Simulation summary

- Sn4S4Se3Te [Pm, no. 6], Li_{i}^{0}, 24-atom supercell: rVV10 DOS near EF (about ±0.4 eV) 0.243 states/eV per atom
- KScSe2(11-20) surface [R3m, no. 160], 9.8 Å slab: DFT (PBEsol) VBM depth below vacuum 4.33 eV
- MoVTe4 [Cm, no. 8]: DFT (r2SCAN) DOS near EF (about ±0.2 eV) 0.418 states/eV per atom
- FeCo2PdNi4 [Pmmm, no. 47]: DFT (PBEsol) cell length a 3.524 angstrom, b-axis lattice constant 3.589 angstrom, cell length c 7.004 angstrom, calculated density 9.653 g/cm^3, mean nearest-neighbor separation 2.455 angstrom, avg. distance from Fe to its 12 NNs 2.470 angstrom
- TiNbC2 [P4/mmm, no. 123], Ti_{Nb}^{0}, 32-atom supercell, elemental reference states: DFT (PBEsol) E_form -0.50 eV
- chalcopyrite ZnSiSb2(110) surface, 12.8 Å slab: DFT (PBEsol) VBM depth below vacuum 4.64 eV
- Sr2Au3ZnGa4 [P-4m2, no. 115], V_{Sr}^{0}, 40-atom supercell: DFT (PBEsol) DOS near EF (about ±0.4 eV) 0.469 states/eV per atom
- TaW2Mo4 [I4mm], (110) surface, 6.7 Å film: EAM (force field) specific surface energy 2.25 J m⁻²
- V2Au3(110) surface [P4/nmm, no. 129], 7.0 Å slab: DFT (r2SCAN) (remark: not the ground state; doubtful: the cells may be in different spin or electronic states, so their differences needn't come from the stated change) total magnetic moment per atom 0.73 Bohr magnetons per atom
- Zr2Ti4MoN7(001) surface [C2/m, no. 12], 13.5 Å slab: hybrid DFT (HSE06) calculated Eg 0.00 eV
- Sc6ZrS8 [Fm-3m, no. 225], Zr_{Sc}^{0}, 30-atom supercell, elemental reference states: MS0 (remark: doubtful: it includes the strain energy of another functional's geometry) E_form 1.05 eV
- magnesium cyanamide [R-3m, no. 166], Pt_{Mg}, 1 out of 16: hybrid DFT (HSE06) cell length a 3.281 angstrom, cell length c 14.09 angstrom, average bond length at the dopant site (6 nearest neighbors) 2.328 angstrom, atomic volume change ΔΩ/Ω0 0.894 %